First-principles data

compound	space group	theory	effective density of states for holes at T = 300 K [per cm³]	E(VB) − E(VB−1) in the spin channel of the valence-band maximum [eV]	absolute energy difference between the majority- and minority-spin VBMs [eV]
Co2As2O5	P-1	r²SCAN+U	5.1e+20	0.13	0.07